First-principles data

CaLiBi in I4/mmm
functional: PET-OMAD-S (machine-learned potential)
lowest optical phonon at the zone centre (negative if imaginary): 47.28 cm⁻¹

GeTiO4 in Cc
functional: r²SCAN+D3(BJ)
lowest optical phonon at the zone centre (negative if imaginary): 29.31 cm⁻¹
mean electronic relative permittivity: 2.772
long-wavelength refractive index (mean over directions): 1.665

MgGeP2 in I-42d, -2% biaxial strain in the (100) plane
functional: SevenNet-0 (machine-learned potential)
lowest optical phonon at the zone centre (negative if imaginary): 94.25 cm⁻¹

Sn₂TiS₆ in C2/m, No. 12
functional: r²SCAN+rVV10
lowest optical phonon at the zone centre (negative if imaginary): -109.9 cm⁻¹

MgLa₂ in Cmcm, No. 63
functional: r2SCAN meta-GGA
lowest optical phonon at the zone centre (negative if imaginary): 25.09 cm⁻¹

V₄WRu in Cmmm, No. 65, -3% biaxial strain in the (001) plane, other dimensions held
functional: DFT (PBEsol)
lowest optical phonon at the zone centre (negative if imaginary): 194.8 cm⁻¹

CdZn₂Se₃ in P3m1, No. 156, at 3 GPa
functional: DFT (PBEsol)
lowest optical phonon at the zone centre (negative if imaginary): 31.65 cm⁻¹

NbVB8 in C2/m, at 3 GPa
functional: DFT (PBEsol)
lowest optical phonon at the zone centre (negative if imaginary): 236.8 cm⁻¹